First-principles data

compound & system & functional & remark & O 1s binding energy shift without final-state effects, relative to the O average in the defect-free film [eV] & defect-induced initial-state shift in the O 1s binding energy of the same atom [eV] \\
\hline
amorphous InGaZnO$_{4}$ cooled from the melt at 3 K/ps & O atom (bonded to 1 In, 2 Ga and 1 Zn; 3.17 Å from the defect) at interstitial H (charge -1; as H on metal; nearest metals Zn at 1.7 Å, Ga at 1.8 Å, Ga at 3.0 Å, Zn at 3.3 Å and Ga at 3.3 Å) & r²SCAN & not checked against measurements; a learned potential made the glass; usually not the lowest form at this charge; includes a lasting rearrangement of the glass; without the cell's charged background, about 0.2 eV higher per unit of positive charge; with the core hole its sign may differ & -0.02 & -0.13 \\